Computed values

hybrid DFT (HSE06) run on KNa2YI6 [No. 146] finished: calculated smallest direct gap = 4.54 eV
hybrid DFT (HSE06) run on chalcopyrite ZnGeP2 finished: calculated smallest direct gap = 2.04 eV, calculated energy gap including spin-orbit interaction = 1.87 eV [expt.: smallest direct gap 2.39 eV (300 K, reflectance spectra), band gap 2.1 eV (single crystal, 300 K)]